Within r2SCAN meta-GGA, La2AlP3 in Pnma is found to have a formation energy from the elements of -1.44 eV per atom.
Within r2SCAN meta-GGA, Y3PuGe3 in C2 is found to have a formation energy from the elements of -0.91 eV per atom.
orthorhombic Ta₂CsSe₄ in #59 was studied in r2SCAN meta-GGA, where its formation energy from the elements equals -1.15 eV per atom.
BaCaSi in #129 was studied in r2SCAN+rVV10, where its formation energy from the elements equals -0.55 eV per atom.